Computed values

KRbU₂O₆ (space group Fm3̄m, #225); LDA+U+SOC (remark: doubtful); mh* (harmonic average over directions): 0.679 m₀
SnGeSe₄ (space group C2/c, #15); r2SCAN+D3(BJ); mh* (harmonic average over directions): 0.396 m₀
InBiS (space group C2/m, #12); r2SCAN+D3(BJ)+SOC (remark: doubtful: the gap is so narrow that the bands may be inverted); mh* (harmonic average over directions): 0.121 m₀
BaCaZnP2 (space group Cmc21); optB86b-vdW+U; mh* (harmonic average over directions): 0.355 m₀
PbMn₂Br₆ (space group C2/m, #12); rVV10 (remark: doubtful); mh* (harmonic average over directions): 1.352 m₀
Ta₂NbVO₁₀ (space group P4̄m2, #115); PBEsol (remark: doubtful); mh* (harmonic average over directions): 1.618 m₀
Ca₃In₂As₄ (space group C2/m, #12); r2SCAN (remark: doubtful); mh* (harmonic average over directions): 0.289 m₀
H2P2ZrO6 (space group P-3), sheet, 2 layers; r2SCAN; mh* (harmonic average over directions): 2.780 m₀
Cd₅S₃Te₂ (space group Imm2, #44); r2SCAN; mh* (harmonic average over directions): 0.455 m₀
ScHfTaO₆ (space group P4₂nm, #102); r2SCAN; mh* (harmonic average over directions): 2.076 m₀
PbCd₃Se₂TeS (space group Fmm2, #42); r2SCAN; mh* (harmonic average over directions): 1.811 m₀
Mg3Zn5CdSe9 (space group P31m); PBEsol; mh* (harmonic average over directions): 0.278 m₀; excess enthalpy over a mechanical mixture of P3m1 MgCd₂Se₃ and P3m1 MgZn₂Se₃: 1.344 meV/atom
InGa₂Al₂B₃P₈ (space group P2, #3); PBEsol; mh* (harmonic average over directions): 0.262 m₀; excess enthalpy over a mechanical mixture of P222 Ga₃Al₂B₃P₈ and P222 In₃Al₂B₃P₈: 3.870 meV/atom
Ba₄SbAsH₂ (space group Imma, #74); r2SCAN; mh* (harmonic average over directions): 0.413 m₀; excess enthalpy over a mechanical mixture of P4/nmm Ba₂SbH and P4/nmm Ba₂AsH: 9.161 meV/atom
Cs₂Ni₃Te₄ (space group Fmmm, #69); PBEsol (remark: doubtful: the gap is so narrow that the bands may be inverted); mh* (harmonic average over directions): 0.703 m₀
Nb₂O₅ (space group Pbam, #55); PBEsol (remark: doubtful); mh* (harmonic average over directions): 4.643 m₀